GGA-PBEsol predicts that Ni4GeSi3 (Pm) (-2% biaxial strain in the (001) plane) has a longest Ge–X distance (X = first-shell neighbor) of 2.665 Å and a lattice strain Δd/d0 of the (001) planes of 2.321 %.

r²SCAN gives GeSi3O8 (C2) (biaxial ε∥ = -1%, (001) plane) a longest Ge–X distance (X = first-shell neighbor) of 1.739 Å.

GGA-PBE gives Sn2Si3Ge5 (Imm2) (biaxial ε∥ = -2%, (001) plane) a longest Ge–X distance (X = first-shell neighbor) of 2.654 Å and a lattice strain Δd/d0 of the (001) planes of 1.571 %.

GGA-PBEsol predicts that SiGe (Cm) (biaxial ε∥ = +3.6%, (001) plane) has a longest Ge–X distance (X = first-shell neighbor) of 2.515 Å and a lattice strain Δd/d0 of the (001) planes of -2.264 %.

GGA-PBEsol gives CaZrNi4Ge4 (C2/m) (biaxial ε∥ = -0.5%, (100) plane) a longest Ge–X distance (X = first-shell neighbor) of 2.463 Å and a lattice strain Δd/d0 of the (100) planes of 0.575 %.

r²SCAN gives Zn2SiGeP4 (Pc) (+3.6% biaxial strain in the (010) plane) a longest Ge–X distance (X = first-shell neighbor) of 2.408 Å and a lattice strain Δd/d0 of the (010) planes of -1.722 %.

GGA-PBEsol predicts that Pd2Ni2GeSi3 (Pm) (biaxial ε∥ = +0.5%, (001) plane) has a longest Ge–X distance (X = first-shell neighbor) of 2.528 Å and a lattice strain Δd/d0 of the (001) planes of -0.539 %.

r²SCAN predicts that Y2GeSiO7 (Cm) (ε_[001] = +1.5%, uniaxial) has a longest Ge–X distance (X = first-shell neighbor) of 1.754 Å and an average lateral strain of -0.502 %.

r²SCAN predicts that Mg2GeZnS4 (P4mm) (strained +1.5% in shear between [100] and [001]) has a longest Ge–X distance (X = first-shell neighbor) of 2.789 Å.

GGA-PBE predicts that Ge2SSe3 (C2) (-1.6% uniaxial strain along [001]) has a longest Ge–X distance (X = first-shell neighbor) of 2.400 Å and an average lateral strain of 0.263 %.

GGA-PBEsol predicts that GeSi5 (C2/m) (ε_[001] = -0.5%, uniaxial) has a longest Ge–X distance (X = first-shell neighbor) of 2.444 Å and an average lateral strain of 0.080 %.

GGA-PBEsol gives Ti3MoSi3Ge (Pmm2) (biaxial ε∥ = +1.2%, (001) plane) a longest Ge–X distance (X = first-shell neighbor) of 2.917 Å and a lattice strain Δd/d0 of the (001) planes of -1.183 %.